{"compound": "wurtzite AlN", "space_group": "P63mc", "system": "Ti on Al's site, charge -1, spin 1, about C3v symmetry, nucleus: Al with 4 N at 1.83 to 1.90 Å, 3.15 Å from the atom with the most spin, mean of 6 alike", "method": "DD-PBE0 on HSE06 geometries", "remark": "the isotropic part lacks core polarization", "²⁷Al isotropic hyperfine coupling constant [MHz]": 8.39, "b(²⁷Al) = (A∥ − A_iso)/2 [MHz]": 0.66}